{"compound": "OH-terminated amorphous SiO2 (4.1 OH nm⁻²)", "system": "reaction O-H* + O-BF2* → (O)2BF* + HF (later ligand exchange; following O-H* + BF3 → O-BF2* + HF; the grafted B is bonded to one O and one OH of the surface), 1.45 nm² cell", "method": "transition-state theory on HSE06-D3(BJ)//r²SCAN+rVV10 with a CCSD(T) cluster correction", "remark": "r2SCAN+rVV10 missed its lab check on barriers; one patch of a glass that a learned potential made", "log10 of the rate constant of crossing the barrier in s⁻¹ (100 °C)": -2.2, "log10 of the rate constant of crossing the barrier in s⁻¹ (200 °C)": 0.8, "log10 of the rate constant of crossing the barrier in s⁻¹ (300 °C)": 2.8, "log10 of the rate constant of crossing the barrier in s⁻¹ (400 °C)": 4.2}
{"compound": "180° ferroelectric domain wall parallel to (110) in the polar orthorhombic (Pca2_1) phase of Hf0.5Zr0.5O2", "system": "with the tetragonal pattern kept and the polar layers in register, cations ordered in planes that alternate along c", "method": "LDA on r²SCAN+rVV10 geometries", "remark": "not checked against measurements; the cell's two walls differ", "wall energy [mJ/m²]": 338.9, "barrier for the whole wall to move one step (with oxygen crossing the cation plane) [mJ/m²]": 585.3}
{"compound": "Al", "space_group": "Fm-3m", "system": "randomly placed F atoms on Al sites, 12.0 per 100 lattice sites, atoms at rest, averaged over directions", "method": "LDA + Kubo-Greenwood on PBEsol geometries", "remark": "the lattice partly rebuilt itself on relaxing", "residual resistivity [μΩ cm]": 39.1, "residual resistivity per defect concentration [μΩ cm per % of sites]": 3.3}
{"compound": "gaseous MoF5(NiPr2)", "system": "name: (diisopropylamido)pentafluoromolybdenum", "method": "binary-encounter-Bethe (BEB) theory on Hartree-Fock orbitals with an ωB97M-V threshold", "remark": "not checked against measurements", "total electron-impact ionization cross section at 10 eV [Å²]": 0.00534, "total electron-impact ionization cross section at 12 eV [Å²]": 0.200, "total electron-impact ionization cross section at 15 eV [Å²]": 0.711, "total electron-impact ionization cross section at 20 eV [Å²]": 4.11, "total electron-impact ionization cross section at 30 eV [Å²]": 11.8, "total electron-impact ionization cross section at 50 eV [Å²]": 19.7}
{"compound": "amorphous GeO2 network", "system": "reaction Ge-O + HBr → Ge-Br + H-O of one molecule with one Ge-O bond, at one 1.74 Å bond picked as typical, with the attacked Ge bonded to 4 O, and the leaving O to 2 Ge at an angle of 127° to the bond", "method": "rev-vdW-DF2 on r²SCAN+rVV10 geometries", "remark": "the same calculation in r2SCAN+rVV10 missed its lab check on reaction energies; a learned potential made the glass; the attacked bond doesn't fully break", "reaction energy (from the free gas and the empty glass, negative if favourable) [eV]": 0.35}
{"compound": "HI adsorbed on Ni-terminated δ-Ni2Si(100) (axes b < a < c) precovered with 6.7 I per nm²", "system": "1.05 nm² cell", "method": "RPBE//rev-vdW-DF2", "remark": "the same calculation in rev-vdW-DF2 missed its lab check on clean surfaces", "adsorption energy (negative if bound) [eV]": 0.28, "change in adsorption energy from the clean surface (positive if weaker) [eV]": 0.61}
{"compound": "single Zn_ad on Si(111) with all top-layer Si atoms singly F-terminated", "method": "r²SCAN+rVV10", "remark": "an idealized termination", "distance to the nearest F atom (at the easiest hop's saddle) [Å]": 3.14, "height above the clean surface's outermost atom (at the easiest hop's saddle) [Å]": 2.58, "Bader charge (at the easiest hop's saddle) [e]": 0.05, "magnitude of its Hirshfeld spin moment (at the easiest hop's saddle) [μB]": 0.00}
{"compound": "bixbyite Sc2O3", "system": "Pt interstitial, in the lowest form on its migration path", "method": "hybrid DFT (HSE06)", "remark": "a rival form or path lies close; not checked against measurements", "relaxation volume (charge +2, Fermi level at the valence band top) [Å³]": 14.5, "relaxation volume (charge +2, Fermi level at the conduction band bottom) [Å³]": 17.1}
{"compound": "zinc-blende GaAs", "space_group": "F-43m", "system": "Ir on Ga's site, neutral, 1e20 defects/cm³", "method": "r²SCAN + T-matrix and Boltzmann transport", "remark": "this method missed its lab check; rough, as its electronic state depends on the k-points; rough, as its distortion may be an artifact of one k-point", "reduction of the lattice thermal conductivity at 300 K [%]": 65, "added thermal resistivity at 300 K [m K/kW]": 44}
{"compound": "rearranged form of fluorinated wurtzite ZnO(10-10), with F", "system": "recoil ejection of O from the surface, kick along the outward normal to the O atom, which has 3 O-Zn bonds to the surface and lies 1.73 Å below the highest atom, 1.34 nm² cell at 0 K, one trajectory after a recoil of 7.284 eV", "method": "r²SCAN molecular dynamics", "magnetic moment within the O's atomic spheres (at 5.88 fs) [μB]": 0.00, "magnetic moment within the O's atomic spheres (at 12.64 fs) [μB]": 0.00, "magnetic moment within the O's atomic spheres (at 20.09 fs) [μB]": 0.47, "magnetic moment within the O's atomic spheres (at 32.65 fs) [μB]": 1.29, "magnetic moment within the O's atomic spheres (at 49 fs) [μB]": 1.43, "magnetic moment within the O's atomic spheres (at 70 fs) [μB]": 1.54}
{"compound": "AlN", "system": "Al antisite on the N site, net spin 0 μB at charge +4 and 1 μB at charge +3", "method": "hybrid DFT (HSE06)", "remark": "the same atoms are lower as another defect; one charge is never the lowest (negative U); an unsure charge correction; such values missed their lab check", "relaxation energy (charge +4, from the geometry of charge +3) [eV]": 1.46, "relaxation energy (charge +3, from the geometry of charge +4) [eV]": 1.15}
{"compound": "monoclinic ZrO2", "system": "Ir incorporated on the Zr sublattice, charge -2, spin 1/2, about C1 symmetry, nucleus: Zr with 7 O at 2.03 to 2.29 Å, 3.81 Å from the atom with the most spin", "method": "PBEsol on HSE06 geometries", "remark": "not checked against measurements; this charge is never the stable one", "quadrupole coupling eQVzz/h of ⁹¹Zr [MHz]": -25.4}
{"compound": "monoclinic HfO2", "space_group": "P21/c", "system": "complex of a vacancy on the O sublattice and W incorporated on the Hf sublattice, charge +2, spin 1, on the O site with 3 Hf at a mean 2.08 Å, about C1 symmetry, nucleus: O with 1 W at 2.02 Å and 3 Hf at 2.19 to 2.32 Å, 2.02 Å from the atom with the most spin", "method": "PBEsol on HSE06 geometries", "isotropic ¹⁷O hyperfine coupling a [MHz]": -3.98, "axial ¹⁷O hyperfine coupling b (A∥ = a + 2b) [MHz]": 2.65, "quadrupole coupling eQVzz/h of ¹⁷O [MHz]": -2.56, "net spin on the atom (in its Voronoi cell) [electrons]": 0.076}
{"compound": "bare α-Al2O3(0001)", "system": "ordered monolayer of the carboxylic acid C8H8O2 (R-COOH → RCOO* + H*, R = benzyl, H* on a surface anion), 3.41 molecules per nm², 2 per cell", "method": "r²SCAN+rVV10 on rev-vdW-DF2 geometries", "remark": "not checked against measurements", "reaction energy per molecule (from the uncoated surface and the gas, negative if favourable) [eV]": -2.89}
{"compound": "ordered Mg0.125Zn0.875Se", "space_group": "F-43m", "system": "Ta incorporated on the Mg sublattice, an ordered alloy", "method": "r²SCAN with HSE06 band edges", "zero phonon line (electron capture at charge +2) [eV]": 1.50, "relaxation energy (electron capture at charge +2) [eV]": 0.26, "mean phonon energy (electron capture at charge +2) [meV]": 25, "lower bound on the Huang Rhys factor (electron capture at charge +2)": 10.3, "classical barrier to nonradiative capture (electron capture at charge +2) [eV]": 1.47, "emission width at 300 K (electron capture at charge +2) [eV]": 0.28}
{"compound": "wurtzite Al0.67Sc0.33N with C on 2.08% of the anion sites and O on 2.08% of the anion sites", "system": "stress-free, one quasi-random Al32Sc16CN46O cell, uniform polarization reversal through the layered hexagonal structure", "method": "HSE06 on r²SCAN+rVV10 geometries", "computed band gap (at the transition state) [eV]": 2.49}
{"compound": "GaN", "system": "Au interstitial, charge 0, spin 1/2, about C1 symmetry, nucleus: Au with 2 N at 1.99 to 2.04 Å and 5 Ga at 2.29 to 2.69 Å, part of the defect, 2.29 Å from the atom with the most spin", "method": "r²SCAN on HSE06 geometries", "net spin on the atom (in its Voronoi cell) [electrons]": 0.011}
{"compound": "H transfer to the surface (SiH3N(CH3)2* → SiH2N(CH3)2* + H*) on the Si-terminated CoSi2(111) slab with a preadsorbed Cl layer of 9.0 atoms nm⁻²", "system": "1.12 nm² cell", "method": "optB88-vdW//rev-vdW-DF2", "remark": "the same calculation in rev-vdW-DF2 missed its lab check on clean surfaces' barriers; the surface itself rearranges; the layer rearranges into a higher form than its reference, and a lower one may exist; may include a further rebuilding of the surface", "activation barrier from the adsorbed reactant [eV]": 1.08, "energy of the transition state relative to the gas-phase reactant [eV]": 0.53}
{"compound": "amorphous mixed oxide of indium, gallium and zinc in the atomic proportions 1:4:1", "system": "Ga atom (neighbours O at 1.81, 1.85 and 1.93 Å; H at 1.57 Å; nearest metal Ga at 3.08 Å; 1.57 Å from the defect) at an O vacancy holding one H (charge -1; as H on metal; the missing O was bonded to 2 Ga and 1 Zn; nearest metals Zn at 1.6 Å, Ga at 1.7 Å, Ga at 1.9 Å, Ga at 3.2 Å and Ga at 3.2 Å)", "method": "DFT (r2SCAN)", "remark": "not checked against measurements; a learned potential made the glass; metals trap two of the electrons, and in HSE06 such forms are almost never as stable as charge +1; without the cell's charged background, about 0.2 eV higher per unit of positive charge; with the core hole its sign may differ", "initial-state Ga 1s binding-energy shift (relative to its element's mean in the defect-free film) [eV]": -0.16, "initial-state Ga 1s binding-energy shift (relative to the same atom without the defect) [eV]": -0.15}
{"compound": "Ag3Sn", "space_group": "Pmmn", "system": "(001) cleavage, D0a structure, axes b < c < a, cut between atomic planes 1.75 Å apart, with Ag and Sn outermost on both sides", "method": "DFT (r2SCAN)", "traction (at a rigid opening of 1.4 Å) [GPa]": 5.21, "traction (at a rigid opening of 1.9 Å) [GPa]": 3.06, "traction (at a rigid opening of 2.6 Å) [GPa]": 1.36, "traction (at a rigid opening of 3.6 Å) [GPa]": 0.53}
{"compound": "reaction HCl + Sc(OH)2(OScCl2(H2O))(H2O) → ScCl3(H2O) + Sc(OH)3(H2O) in water", "system": "undissociated molecules at 1 mol/L in pure water, no explicit solvent", "method": "ωB97M-V/SMD//B3LYP-D4", "remark": "checked against only a few measurements", "Gibbs energy of reaction at 25 °C [kJ/mol]": -4.7, "electronic energy of reaction [kJ/mol]": 8.4}
{"compound": "gaseous PdF(acac)", "system": "name: (acetylacetonato)fluoropalladium", "method": "binary-encounter-Bethe (BEB) theory on G0W0 levels//ωB97X-D3(BJ)", "remark": "not checked against measurements", "total electron-impact ionization cross section at 70 eV [Å²]": 22.3, "total electron-impact ionization cross section at 100 eV [Å²]": 22.4, "total electron-impact ionization cross section at 200 eV [Å²]": 18.8, "total electron-impact ionization cross section at 500 eV [Å²]": 11.6, "total electron-impact ionization cross section at 1000 eV [Å²]": 7.14}
{"compound": "cubic Y2O3", "space_group": "Ia-3", "system": "complex of a vacancy on the O sublattice and Ge incorporated on the Y sublattice, charge +3, on the Y site with 6 O at 2.25 to 2.33 Å, atom: Ge with 4 O at 1.79 to 1.84 Å, part of the defect", "method": "r²SCAN ΔSCF", "remark": "such values missed their lab check", "core-level Ge 2p binding-energy shift (relative to Ge on Y's site at charge +1) [eV]": 0.50, "initial-state part of the Ge 2p shift (relative to Ge on Y's site at charge +1) [eV]": 0.49, "final-state (screening) part of the Ge 2p shift (relative to Ge on Y's site at charge +1) [eV]": 0.01}
{"compound": "Ga-Zn-O in the amorphous phase (Ga:Zn at. ratio 1:2)", "system": "Zn atom (bonded to 5 O at 1.94 to 2.10 Å), defect-free, quenched sample 3", "method": "DFT (r2SCAN)", "remark": "such values missed their lab check; a learned potential made the glass", "quadrupole coupling C_Q of ⁶⁷Zn [MHz]": 14.7, "field-gradient asymmetry η": 0.25}